{"formula": "Ta8Ir", "sg": "I4/mmm", "xc": "r²SCAN", "enthalpy of formation [eV per atom]": -0.21}
{"formula": "In3BiO7", "sg": "Cmcm", "xc": "r²SCAN", "enthalpy of formation [eV per atom]": -1.45}
{"formula": "CdInPSe", "sg": "R3m", "xc": "LDA", "enthalpy of formation [eV per atom]": -0.36}
{"formula": "intermetallic Ti₆AgAl", "sg": "No. 187", "xc": "r²SCAN+SOC", "enthalpy of formation [eV per atom]": -0.08}
{"formula": "PbSnSe₂ (lead tin selenide)", "sg": "No. 123", "xc": "r²SCAN", "enthalpy of formation [eV per atom]": -0.54}
{"formula": "In₃AlP₃Sb", "sg": "No. 8", "xc": "BLYP", "remark": "doubtful: it includes the strain energy of another functional's geometry", "enthalpy of formation [eV per atom]": -0.31}
{"formula": "Cd₇Se₄Te₃", "sg": "No. 160", "xc": "MACE-MPA-0 (machine-learned potential)", "enthalpy of formation [eV per atom]": -0.40}
{"formula": "Ti2SiC", "sg": "P63/mmc", "xc": "r²SCAN+SOC", "enthalpy of formation [eV per atom]": -0.90}
{"formula": "Ba2Sb3AsBi2", "sg": "P1", "xc": "PET-OMat-S (machine-learned potential)", "enthalpy of formation [eV per atom]": -0.44}
{"formula": "Zn₃Si₅ (zinc silicide)", "sg": "No. 166", "xc": "GGA-PBEsol", "enthalpy of formation [eV per atom]": 0.32}
{"formula": "RuIr3", "sg": "Pmmm", "xc": "vdW-DF3-opt2", "enthalpy of formation [eV per atom]": -0.02}
{"formula": "intermetallic Pt₂Ag₂Zn", "sg": "No. 139", "xc": "optB86b-vdW", "enthalpy of formation [eV per atom]": -0.24}
{"formula": "CaAgMgSi₂ (calcium silver magnesium silicide)", "sg": "No. 119", "xc": "GGA-PBEsol", "enthalpy of formation [eV per atom]": -0.38}
{"formula": "intermetallic SrPdCd₄", "sg": "No. 216", "xc": "HSE06", "remark": "doubtful: it includes the strain energy of another functional's geometry", "enthalpy of formation [eV per atom]": -0.25}
{"formula": "SnBi4Se7", "sg": "P-3m1", "xc": "LDA", "remark": "doubtful: it includes the strain energy of another functional's geometry", "enthalpy of formation [eV per atom]": -0.36}
{"formula": "intermetallic Zn₃InAl", "sg": "No. 186", "xc": "r²SCAN", "enthalpy of formation [eV per atom]": 0.13}